Simulation summary

With r2SCAN+rVV10, we obtain for the (110) surface of Si15AsF64 in P-43m a γ_surf of 0.1 J m⁻². Calculations on orthorhombic B₂Ru with GGA-PBEsol yield a net spin moment of 0.0 μ_B/atom. With r²SCAN, we obtain for the Cu₅InLa (100) surface in Pnnm a γ_surf of 1.4 J m⁻². With r²SCAN, we obtain for C₂₇CdN₂₇Ti₅₃ in P1 a net spin moment of 0.0 μ_B/atom.